Simulation summary

formula & space group & case & functional & remark & electron work function [eV] \\
\hline
MgSc$_2$Au$_4$In & R$\bar{3}$m, #166 & (11$\bar{2}$0) face, t$_{film}$ = 9.4 Å & SOGGA & - & 4.0 \\
Zr$_3$RuRh$_2$ & P$\bar{3}$m1, #164 & (10$\bar{1}$0) face, t$_{film}$ = 8.0 Å & r2SCAN+rVV10+SOC & - & 3.7 \\
MnIr$_3$ & Pm$\bar{3}$m, #221 & (1 1 1) face, t$_{film}$ = 4.4 Å & r2SCAN+rVV10 & - & 4.9 \\
Ca$_2$Pt$_2$GaSn$_3$ & Cm, #8 & (0 1 0) face, t$_{film}$ = 10.9 Å & hybrid DFT (HSE06) & - & 3.9 \\
Fe$_8$Al$_2$Si & C2/m, #12 & (0 0 1) face, t$_{film}$ = 5.3 Å & hybrid DFT (HSE06) & - & 3.8 \\
Co3Si & Pmmn & (100) surface, 4.0 Å film & HSEsol & doubtful & 4.6 \\
Ba$_6$Au$_2$Al & Fmmm, #69 & (1 0 0) face, t$_{film}$ = 11.4 Å & DFT (LDA) & - & 1.4 \\
UBN & Cmcm, #63 & (1 0 0) face, t$_{film}$ = 3.5 Å & hybrid DFT (HSE06) & - & 3.2 \\
SnCoGe & F-43m & (110) surface, 6.2 Å film & optB88-vdW & - & 4.5 \\
SrCu$_2$In$_5$ & C2/m, #12 & (0 1 0) face, t$_{film}$ = 7.8 Å & r2SCAN+SOC & - & 4.1 \\
PtAu$_3$In$_2$ & C2/m, #12 & (1 0 0) face, t$_{film}$ = 12.7 Å & r2SCAN+SOC & - & 4.5 \\
Ca$_3$RhCu & Pmmn, #59 & (0 0 1) face, t$_{film}$ = 12.9 Å & rVV10 & - & 3.5 \\
LaPd$_2$Au & Pmma, #51 & (0 0 1) face, t$_{film}$ = 6.8 Å & DFT (r2SCAN) & - & 3.8 \\
Co3AgCu2 & P3m1 & (11-20) surface, 6.4 Å film & optB88-vdW & - & 4.3 \\
NbVMn$_2$ & - & (110) surface slab, ~10 Å thick, outermost Mn replaced by Re & DFT (PBEsol) & - & 4.9 \\
TaNb$_5$Mo$_6$ & Immm, #71 & (0 0 1) face, t$_{film}$ = 6.8 Å & DFT (r2SCAN) & - & 4.6 \\
MgSc$_4$Ag & P4/mmm, #123 & (1 1 0) face, t$_{film}$ = 9.2 Å & DFT (PBEsol) & - & 3.3 \\
Sc4SnBiN2 & P-6m2 & (11-20) surface, 6.6 Å film & DFT (LDA) & - & 3.5 \\
YPd$_6$Zn$_5$ & Cmmm, #65 & (0 1 0) face, t$_{film}$ = 18.5 Å & hybrid DFT (HSE06) & - & 4.1 \\
Co$_2$Pd$_3$Ni$_2$ & R3m, #160 & (11$\bar{2}$0) face, t$_{film}$ = 5.2 Å & DFT (r2SCAN) & - & 4.5 \\
AuSnSb$_2$ & Cmmm, #65 & (1 0 0) face, t$_{film}$ = 5.9 Å & DFT (r2SCAN) & - & 3.6 \\
Hf$_2$TiCrC$_4$ & C2/m, #12 & (0 1 0) face, t$_{film}$ = 6.3 Å & hybrid DFT (HSE06) & doubtful & 3.3 \\
Ca$_2$MgIn$_6$ & - & (10$\bar{1}$0) surface slab, ca. 11 Å thick, in the ordered crystal's own setting, outermost In sites occupied by Al & OFR2 & - & 3.4 \\
Ta3Nb4Rh & P4/mmm & (110) surface, 9.2 Å film & DFT (PBEsol) & - & 4.6 \\
Ca$_3$PdIn$_3$Ge$_2$ & P$\bar{6}$2m, #189 & (10$\bar{1}$0) face, t$_{film}$ = 12.6 Å & optB88-vdW & - & 3.3 \\
ScHf$_2$Rh$_4$Zn & R$\bar{3}$m, #166 & (10$\bar{1}$0) face, t$_{film}$ = 3.9 Å & hybrid DFT (HSE06) & - & 3.7 \\
LaPdSi & I4$_1$md, #109 & (1 0 0) face, t$_{film}$ = 8.5 Å & DFT (r2SCAN) & - & 3.2 \\
BaMgCu & P4/nmm, #129 & (1 0 0) face, t$_{film}$ = 10.8 Å & SG4 & - & 2.8 \\
Fe$_5$Si & P$\bar{3}$m1, #164 & (10$\bar{1}$0) face, t$_{film}$ = 10.2 Å & EV93 & - & 3.7 \\
La$_3$Bi$_2$Te & Immm, #71 & (1 0 0) face, t$_{film}$ = 9.2 Å & optPBE-vdW & - & 3.4 \\
WNi$_2$Cu & P4/mmm, #123 & (1 1 0) face, t$_{film}$ = 7.5 Å & hybrid DFT (HSE06) & - & 4.5 \\
Pt$_2$Cu & P6$_3$/mmc, #194 & (0001) face, t$_{film}$ = 19.7 Å & DFT (PBEsol) & - & 5.8 \\